Computed values

At the r2SCAN level, Sc4SbSeBr4 (space group P3m1) shows a magnetization M of 0.0 μ_B/atom.

According to r2SCAN, CsSbO3 (space group R-3) has a magnetization M of 0.0 μ_B/atom.

At the r²SCANh level, ZnBe4(CN2)5 (space group I-4) shows a magnetization M of 0.0 μ_B/atom.

At the r²SCAN+U level, CuCo2O4 (space group I41/amd) shows a magnetization M of 0.0 μ_B/atom.

According to r2SCAN, Cu15O8 (space group R-3m) has a magnetization M of 0.0 μ_B/atom.

According to r²SCANh, Ga2Al5P5S3 (space group Cmc21) has a magnetization M of 0.0 μ_B/atom.

According to r2SCAN, LiPd3Ge2O6 (space group C2/m) has a magnetization M of 0.0 μ_B/atom.

According to r2SCAN, CdAsP (space group I212121) has a magnetization M of 0.0 μ_B/atom.

According to PBEsol, MgNi3Ge2 (space group P6mm) has a magnetization M of 0.0 μ_B/atom.

According to r2SCAN, MgIr2Sn2 (space group P-3m1) has a magnetization M of 0.0 μ_B/atom.

According to r2SCAN, Ag5In12Sn (space group I422) has a magnetization M of 0.0 μ_B/atom.

According to r²SCAN+U, PdCrF5 (space group C2/c) has a magnetization M of 0.0 μ_B/atom.

At the HSE06 level, Al2Si2O7 (space group P2_1/c) shows a magnetization M of 0.0 μ_B/atom.

At the r²SCAN+rVV10 level, Pt2SnSb2Te (space group P2_1) shows a magnetization M of 0.0 μ_B/atom.

According to r²SCAN+rVV10, ferroelectric sodium nitrite has a magnetization M of 0.0 μ_B/atom.

At the r2SCAN level, RuOsSi4 (space group Cmce) shows a magnetization M of 0.0 μ_B/atom.

According to r2SCAN, ThTiO4 (space group I4_1/a) has a magnetization M of 0.0 μ_B/atom.

According to r2SCAN, Lu4Sc9Si2S11 (space group P-1) has a magnetization M of 0.0 μ_B/atom.

At the r2SCAN level, BaNi3P7 (space group R3m) shows a magnetization M of 0.0 μ_B/atom.

According to r2SCAN, La4Ti2W7O27 (space group P-3) has a magnetization M of 0.0 μ_B/atom.

At the r²SCAN0 level, La2Si3O9 (space group P6_3/m) shows a magnetization M of 0.0 μ_B/atom.

At the HSE06 level, AcP (actinium phosphide) (space group Fm-3m) shows a magnetization M of 0.0 μ_B/atom.

According to r2SCAN, Cd2SiAs4 (space group I-4) has a magnetization M of 0.0 μ_B/atom.

According to r2SCAN, La4PtCTe2 (space group R-3m) has a magnetization M of 0.0 μ_B/atom.

At the PBEsol level, InGaPb2 (space group P4/nmm) shows a magnetization M of 0.0 μ_B/atom.

At the r2SCAN level, Ba6Gd2Te3O18 (space group Immm) (remark: the magnetic order is undecided) shows a magnetization M of 0.0 μ_B/atom.

At the PBEsol level, PbNb2O6 (space group Pbcn) shows a magnetization M of 0.0 μ_B/atom.

According to r²SCAN+rVV10, KNaSb2Se4 (space group P-1) has a magnetization M of 0.0 μ_B/atom.

At the r2SCAN level, DyBO3 (dysprosium orthoborate) (space group R-3c) (remark: 4f moments left out) shows a magnetization M of 0.0 μ_B/atom.

According to r2SCAN, Ag3As11 (space group Cm) has a magnetization M of 0.0 μ_B/atom.

At the r²SCAN+U level, CuScO2 (space group P3m1) shows a magnetization M of 0.0 μ_B/atom.

At the r2SCAN level, Na2Cd3SnO6 (space group P3_112) shows a magnetization M of 0.0 μ_B/atom.